compound & space group & method & remark & result \\
\hline
orthorhombic Ag1 Cu1 Se1 & Cmcm, No. 63 & r2SCAN shifted to the HSE06 gap & - & index of refraction along a at a wavelength of 589 nm 3.62; refractive index nb at 589 nm 3.23; refractive index n in the crystallographic c direction at λ = 589 nm 3.19 \\
MgPdCm2O6 & P21/c & r²SCAN & - & total magnetic moment 0.00 μB per formula unit \\
tetragonal Rh1 Zr5 & P4/mmm, No. 123 & r²SCAN & - & Zr 4d PDOS at EF (states/eV/Zr atom) 0.94; Rh 4d PDOS at EF (states/eV/Rh atom) 0.53 \\
triclinic Cu1 F6 H1 K1 & P1, No. 1 & HSE06 & - & calculated smallest direct band-gap energy Eg,dir 2.84 eV \\
orthorhombic Nb12 Sb1 Sn3 & Pmmm, No. 47 & r²SCAN & - & n(Sb 5s) per atom summed over filled states 1.3; centroid of the occupied Sb 5s PDOS (EF = 0) -10.58 eV; n(Sb 5p) per atom summed over filled states 3.3; centroid of the occupied Sb 5p PDOS (EF = 0) -4.14 eV \\
trigonal Mn1 Te4 Ti1 & P3̄m1, No. 164 & r2SCAN+rVV10 & metallic, and in good metals electrons carry most of the heat & K/G 1.99; compressional wave velocity 2.86 km s⁻¹; shear-wave speed cs 1.57 km s⁻¹; average elastic wave velocity vm 1.75 km s⁻¹; Debye temperature 173 K; minimal lattice thermal conductivity (k_min) 0.37 W/m·K \\
monoclinic Cr1 Fe1 V6 & C2/m, No. 12 & r2SCAN + SOC & - & anisotropy constant K 0.21 MJ/m³; E_MCA 0.022 meV per magnetic atom \\
rhombohedral Ag1 F6 Os1 & R3̄, No. 148 & r2SCAN shifted to the HSE06 gap & - & direct absorption onset at α = 1 μm⁻¹ 3.07 eV; calculated offset of the absorption onset above the band gap 0.12 eV; direct absorption onset at α = 10 μm⁻¹ 3.17 eV; direct contribution to the absorption coefficient at 589 nm 0.00 per μm; limiting efficiency of a 0.5-micrometre-thick solar cell based on the direct absorption spectrum 3.7 % \\
CoNi4Pd3 & I4/mmm & r²SCAN & - & average imaginary part of the interband relative permittivity (800–2500 nm) 47 \\
cubic Fe1 Nb1 Sn1 & F4̄3m, No. 216 & r²SCAN & - & heat of formation -0.03 eV/atom \\
monoclinic Ge2 Na6 S7 & C2/c, No. 15 & r²SCAN & - & n(Ge 4s) per atom summed over filled states 1.2; mean energy of the filled germanium 4s states measured from the valence band edge -9.45 eV; n(Ge 4p) per atom summed over filled states 2.2; n(S 3p) per atom summed over filled states 4.9; mean energy of the filled sulfur 3p states measured from the valence band edge -1.38 eV \\
BaSn2Bi & Cmcm & r2SCAN+rVV10 & - & CIELAB lightness 79; CIE a* -1; color parameter b* 0.00; C* 1 \\
hexagonal Ag1 Nd1 Pb1 & P6₃mc, No. 186 & HSE06 & 4f levels left out & calculated band gap Eg 0.00 eV \\
orthorhombic As1 Mg1 O5 V1 & P2₁2₁2₁, No. 19 & r²SCAN & - & bulk elastic modulus 64 GPa \\
rhombohedral Ag2 Al7 Mg3 & R3̄m, No. 166 & r²SCAN & - & mean Bader atomic volume of magnesium 7.3 Å^3; mean Bader atomic volume of silver 26.9 Å^3; mean Bader atomic volume of aluminum 20.6 Å^3 \\
ZrAg3In & Cmcm & r²SCAN & - & average volume per atom 19.0 Å^3/atom \\
monoclinic Ga6 Nb1 Sc5 & C2/m, No. 12 & r²SCAN & - & bulk resistivity times mean free path along the axis where the product is largest 33.5 ×10⁻¹⁶ Ω m² \\
orthorhombic Al4 La1 Ni2 Zn1 & Immm, No. 71 & r²SCAN & - & modulus of elasticity in shear 58.3 GPa; Young's modulus E 146 GPa; ν 0.25; crystal density 5.29 g/cm^3; bulk modulus B 95.9 GPa; universal anisotropy index (5G_V/GR + KV/KR − 6) 0.33 \\
RbPaN2 & R-3m & r²SCAN & - & convex hull distance ΔE_hull 0.0 meV atom⁻¹; cohesive energy per atom 5.53 eV/atom; crystal density 7.56 g/cm^3; formation enthalpy with spin-orbit coupling -1.382 eV/atom \\
hexagonal Li3 O19 Ta7 & P6₃/m, No. 176 & r²SCAN & - & electron band mass 0.82 m0 \\
trigonal Bi1 Mg1 O6 Pu1 & P3̄1c, No. 163 & HSE06 & - & calculated band gap Eg 2.11 eV \\
orthorhombic Mg1 Rh5 & Cmmm, No. 65 & r²SCAN & - & CIELAB lightness 89; CIE a* 0.00; color parameter b* 1; C* 1 \\
tetragonal In1 Pt2 Zr2 & P4/mbm, No. 127 & r²SCAN & - & average Bader charge of Zr 1.77 e; average Bader charge of Pt -1.74 e; average Bader charge of In -0.05 e \\
rhombohedral Bi2 Cs6 Pd1 & R3̄m, No. 166 & r2SCAN+rVV10 & - & distance between the nearest palladium and bismuth atoms 2.77 Å; distance between the nearest cesium and bismuth atoms 3.75 Å; distance between the nearest cesium and palladium atoms 3.84 Å \\
rhombohedral I6 O18 Ti1 Tl2 & R3̄, No. 148 & r²SCAN & - & n(Tl 6s) per atom summed over filled states 1.9; mean energy of the filled thallium 6s states measured from the valence band edge -1.90 eV; n(Tl 6p) per atom summed over filled states 0.5; mean energy of the filled thallium 6p states measured from the valence band edge -2.91 eV; n(Ti 3d) per atom summed over filled states 1.9; mean energy of the filled titanium 3d states measured from the valence band edge -3.70 eV \\
tetragonal Al1 Ga1 Ir4 Sc2 & P4/mmm, No. 123 & r²SCAN & - & bulk elastic modulus 212 GPa \\
monoclinic Ba1 Ga1 N1 & C2/m, No. 12 & r²SCAN & - & n(N 2p) per atom summed over filled states 3.6; centroid of the occupied N 2p PDOS (EF = 0) -5.79 eV \\
tetragonal Ge2 In1 Nb1 O8 & I4̄m2, No. 119 & HSE06 & - & calculated band gap Eg 4.69 eV \\
VCrNi6 & Pmm2 & r²SCAN & - & average volume per atom 10.9 Å^3/atom \\
triclinic C₁₀H₉AgF₃N₃O₃S & P1̄, No. 2 & r2SCAN+rVV10 & - & distance between the nearest carbon and hydrogen atoms 1.08 Å; distance between the nearest carbon and nitrogen atoms 1.15 Å; distance between the nearest carbon and fluorine atoms 1.34 Å; distance between the nearest oxygen and sulfur atoms 1.45 Å; distance between the nearest silver and nitrogen atoms 2.16 Å \\
Bi4TaO8Cl & P4/mmm & r²SCAN & - & calculated direct band gap deformation potential ∂Eg,dir/∂ln V 0.91 eV; bulk modulus B 86.0 GPa \\
orthorhombic Co5 Mn3 & Cmmm, No. 65 & r²SCAN & - & magnetic moment per atom 2.26 μ_B/atom \\